compound  space group  system  theory  remark  result
Ag at the coincidence interface of Ru(0001) with Si-terminated 3C-SiC(111)  -  one solute atom per 0.76 nm², matched at 4:3 surface cells, rotated by 30°, SiC strained by 1.4% and 1.4%  PBEsol  the same calculation in r2SCAN missed its lab check; an idealized interface, with no sites tried inside the SiC; includes a transfer of charge that parted faces wouldn't have  Rice-Wang embrittlement energy per solute atom, signed negative for embrittlers and positive for cohesion enhancers, solute ending up on the SiC fracture surface -0.95 eV
gamma-indium(II) selenide  No. 160  Ag_i  r2SCAN+rVV10  -  QTAIM charge of the Ag atom with the defect in the +1 charge state 0.44 e